First-principles data

compound	symmetry	case	method	remark	result	experimental value
MgSn3O4 (magnesium tin oxide)	P4mm	-	rev-vdW-DF2	-	orientationally averaged effective hole mass (harmonic average) 1.002 mₑ	-
ZnSn5O6 (zinc tin oxide)	Cm	-	r²SCAN+rVV10	-	orientationally averaged effective hole mass (harmonic average) 0.692 mₑ	-
YSc2Ga2N5 (yttrium scandium gallium nitride)	R3m	-	DFT (PBE)	-	orientationally averaged effective hole mass (harmonic average) 0.638 mₑ	-
strontium hafnium oxide	Amm2	-	DFT (PBE)	doubtful	orientationally averaged effective hole mass (harmonic average) 1.334 mₑ	-
GeSiO4	C2	+4.5% uniaxial strain along [001]	DFT (r2SCAN)	doubtful	orientationally averaged effective hole mass (harmonic average) 3.318 mₑ; strain energy Es 1.738 meV per atom	-
InGaO3 (indium gallium oxide)	R-3	(0001) in-plane biaxial strain of +1%, no out-of-plane cell relaxation	DFT (r2SCAN)	-	orientationally averaged effective hole mass (harmonic average) 1.920 mₑ; strain energy Es 3.194 meV per atom; average of the two in-plane principal stresses (tension taken as positive) 4.846 GPa	-
wurtzite gallium monophosphide	P63mc	-	WC	-	orientationally averaged effective hole mass (harmonic average) 0.255 mₑ	GaP (F-43m): hole mass = 0.67 m_e (300 K)
In4Ga4SSe7	P3m1	(0001) in-plane biaxial strain of +1.5%, no out-of-plane cell relaxation	r²SCAN+D3(BJ)	-	orientationally averaged effective hole mass (harmonic average) 0.397 mₑ; strain energy Es 3.669 meV per atom; average of the two in-plane principal stresses (tension taken as positive) 1.536 GPa	-
MgCdW2O8	P2	+3.6% uniaxial strain along [001]	DFT (r2SCAN)	doubtful	orientationally averaged effective hole mass (harmonic average) 1.905 mₑ	-
H2Sb2TiO6	P-3m1	-	DFT (PBE)	-	orientationally averaged effective hole mass (harmonic average) 2.091 mₑ	-
lithium orthotellurate	R-3	biaxially strained by +3.6% in the (0001) plane	GLLB-SC	doubtful	orientationally averaged effective hole mass (harmonic average) 8.140 mₑ	-
La2GaAlO6 (lanthanum gallium aluminum oxide)	R-3	-	r²SCAN+rVV10	doubtful	orientationally averaged effective hole mass (harmonic average) 1.655 mₑ	-